{"compound": "4H-silicon carbide", "system": "Sn(i) diffusion, path: the lowest for long-range travel within one plane, charge 0", "method": "HSE06", "remark": "depends on the cell's size; not checked against measurements", "lowest principal value of the migration dipole tensor, P_saddle − ⟨P_ground⟩ with the ground state averaged over its orientations (positive when it dilates the lattice) [eV]": -19.9, "ΔP2 (ΔP1 ≤ ΔP2 ≤ ΔP3), principal values of the saddle-point elastic dipole minus the orientation-averaged ground-state dipole, positive = expansive [eV]": -13.4, "largest principal value of the saddle-point elastic dipole tensor relative to the orientationally averaged ground-state dipole tensor (positive for lattice expansion) [eV]": 34.6}
{"compound": "ferroelectric orthorhombic hafnium oxide", "system": "Be(i) diffusion, path: the lowest for long-range travel along one line, charge +2", "method": "r2SCAN", "remark": "not checked against measurements", "lowest principal value of the migration dipole tensor, P_saddle − ⟨P_ground⟩ with the ground state averaged over its orientations (positive when it dilates the lattice) [eV]": -6.5, "ΔP2 (ΔP1 ≤ ΔP2 ≤ ΔP3), principal values of the saddle-point elastic dipole minus the orientation-averaged ground-state dipole, positive = expansive [eV]": -0.9, "largest principal value of the saddle-point elastic dipole tensor relative to the orientationally averaged ground-state dipole tensor (positive for lattice expansion) [eV]": 6.1}
{"compound": "cubic diamond (carbon)", "system": "Pd(i) diffusion, path: the lowest for long-range travel, charge 0", "method": "HSE06", "remark": "the same calculation in r2SCAN missed its lab check", "lowest principal value of the migration dipole tensor, P_saddle − ⟨P_ground⟩ with the ground state averaged over its orientations (positive when it dilates the lattice) [eV]": -37.8, "ΔP2 (ΔP1 ≤ ΔP2 ≤ ΔP3), principal values of the saddle-point elastic dipole minus the orientation-averaged ground-state dipole, positive = expansive [eV]": -5.3, "largest principal value of the saddle-point elastic dipole tensor relative to the orientationally averaged ground-state dipole tensor (positive for lattice expansion) [eV]": 43.9}
{"compound": "hexagonal gallium nitride", "system": "Mn(i) diffusion, path: the lowest for long-range travel within one plane, charge +2", "method": "HSE06", "remark": "a rival form or path lies close; the supercell may bias an open shell's anisotropy; not checked against measurements", "lowest principal value of the migration dipole tensor, P_saddle − ⟨P_ground⟩ with the ground state averaged over its orientations (positive when it dilates the lattice) [eV]": -0.1, "ΔP2 (ΔP1 ≤ ΔP2 ≤ ΔP3), principal values of the saddle-point elastic dipole minus the orientation-averaged ground-state dipole, positive = expansive [eV]": 0.6, "largest principal value of the saddle-point elastic dipole tensor relative to the orientationally averaged ground-state dipole tensor (positive for lattice expansion) [eV]": 17.0}